{"formula": "Ti₃NTe", "sg": "Cmcm", "case": "neutral interstitial hydrogen atom (Hᵢ), 30-atom supercell", "xc": "DFT-HSE06", "density of states within about 0.4 eV of the Fermi level [states/eV per atom]": 0.498}
{"formula": "hafnium oxide", "sg": "P4₂/nmc", "case": "rhenium incorporated on the hafnium sublattice (ReHf), site fraction 1/16", "xc": "DFT-r2SCAN", "remark": "doubtful: two programs disagree under PBEsol", "substitution energy [eV]": 8.52}
{"formula": "GeAsSe", "sg": "C2/m", "case": "2D slab, 3 layers thick", "xc": "r²SCAN+D3(BJ)", "cleavage energy [J/m²]": 0.38}
{"formula": "MnCo₃Al₄", "sg": "P4/mmm", "xc": "PET-OMat-S (machine-learned potential)", "elastic constant C44 [GPa]": 137.8, "Poisson's ratio (Hill average)": 0.259, "longitudinal speed of sound in a polycrystal [km/s]": 6.957, "transverse speed of sound in a polycrystal [km/s]": 3.967, "elastic Debye temperature [K]": 574.3}
{"formula": "HgP2", "sg": "Pna21", "case": "(100) surface, 9.8 Å film", "xc": "r²SCAN+D3(BJ)+SOC", "remark": "doubtful: it includes the strain energy of another functional's geometry", "surface energy [J/m²]": 0.54}
{"formula": "Ag₂N₂C₂SO", "sg": "Pm", "xc": "rev-vdW-DF2", "mean electron mass [electron masses]": 0.76}
{"formula": "MnFeCo2Ni4", "sg": "P-4m2", "case": "Mo substituting for Mn, 1 in 4", "xc": "r²SCAN+rVV10", "density of states within about 0.4 eV of the Fermi level [states/eV per atom]": 0.678, "spin polarisation near the Fermi level [%]": -34.50, "net spin moment of the cell [μB]": 44.1, "largest spin moment on one atom [μB]": 3.535}
{"formula": "Cu2HgSiS4", "sg": "Pmn21", "case": "C substituting for S (site 1 of 3), 1 in 16", "xc": "r²SCAN+rVV10+SOC", "remark": "doubtful: it includes the strain energy of another functional's geometry", "substitution energy [eV]": 3.77}
{"formula": "Na₂ScCrO₄", "sg": "P2/m", "xc": "DFT-HSE06", "calculated widest gap near the Fermi level [eV]": 4.305, "calculated gap between filled and empty levels [eV]": 4.305, "largest spin moment on one atom [μB]": 2.647}
{"formula": "AgBC4N4", "sg": "P-43m", "case": "Ir substituting for Ag, 1 in 4", "xc": "DFT (LDA)", "calculated widest gap near the Fermi level [eV]": 2.591, "calculated gap between filled and empty levels [eV]": 2.591}
{"formula": "TaIrSi", "sg": "Pnma", "case": "(001) facet, t_film = 14.5 Å", "xc": "DFT-r2SCAN", "mean distance to the nearest neighbour [Å]": 2.476, "distance between the film's outermost nuclei [Å]": 13.03, "shortest distance between two atoms [Å]": 2.366}
{"formula": "VRh", "sg": "Cmmm", "case": "(100) facet, t_film = 17.3 Å", "xc": "PET-OMat-S (machine-learned potential)", "surface energy [J/m²]": 2.60}
{"formula": "NiCu₅", "sg": "P3̄m1", "case": "(112̄0) facet, t_film = 3.8 Å", "xc": "DFT-r2SCAN", "mean distance to the nearest neighbour [Å]": 2.411, "distance between the film's outermost nuclei [Å]": 2.412, "shortest distance between two atoms [Å]": 2.238}
{"formula": "rubidium hydrosulfide", "sg": "Cmcm", "case": "neutral native hydrogen interstitial (Hᵢ), 24-atom simulation cell, with respect to the elemental phases", "xc": "MS0", "remark": "doubtful: it includes the strain energy of another functional's geometry", "defect formation energy [eV]": 1.72}
{"formula": "Pt₄Cu₃Al₃", "sg": "P3m1", "case": "neutral platinum vacancy (VPt) (next to 4 Al and 4 Cu), 30-atom supercell", "xc": "HISS", "density of states within about 0.4 eV of the Fermi level [states/eV per atom]": 0.271}
{"formula": "Sc₃BiTe₂", "sg": "Immm", "case": "(001) facet, t_film = 18.6 Å", "xc": "DFT-r2SCAN", "surface energy [J/m²]": 0.71}